DFT results

At the MACE-MPA-0 (machine-learned potential) level, monoclinic As2Lu6PSb3 (space group C2/m, No. 12) shows a formation energy of -1.2 eV per atom.
At the hybrid DFT (HSE06) level, monoclinic Li2Na2SSe3Zn2 (space group Cm, No. 8) shows a formation energy of -1.1 eV per atom.
According to r²SCAN+D3(BJ), InGaS2 (space group R3m) has a formation energy of -0.7 eV per atom.
At the DFT (r2SCAN) level, orthorhombic Li2S4SiZn (space group Pmn2_1, No. 31) shows a formation energy of -1.2 eV per atom.
At the BEEF-vdW level, Ti3NbCu2 (space group P4/mmm) shows a formation energy of 0.0 eV per atom.
At the DFT (LDA) level, trigonal GaHRbSb (space group P3m1, No. 156) shows a formation energy of -0.4 eV per atom.
According to DFT-PBEsol, monoclinic As4In8P3Sb (space group Pm, No. 6) has a formation energy of -0.2 eV per atom.
According to SOGGA, rhombohedral HgS3SeZn3 (space group R3m, No. 160) has a formation energy of -0.6 eV per atom.